hybrid DFT (HSE06) run on cubic Sc2O3, Ta at an interstitial site (Ta_i) finished: r_min(Ta–O), charge state q = +5 = 1.95 angstrom, r_min(Ta–O), charge state q = +4 = 1.99 angstrom, r_min(Ta–O), charge state q = +3 = 2.04 angstrom, r_min(Ta–O), charge state q = +2 = 2.13 angstrom, r_min(Ta–O), charge state q = +1 = 2.15 angstrom, r_min(Ta–O), charge state q = 0 = 2.19 angstrom